Calculated properties

formula & space group & functional & remark & enthalpy of formation [eV/atom] \\
\hline
ScCu2InO4 & C2/m & WC & doubtful: it includes the strain energy of another functional's geometry & -1.76 \\
TiNiAl2 & I4/mmm & r2SCAN & doubtful & -0.36 \\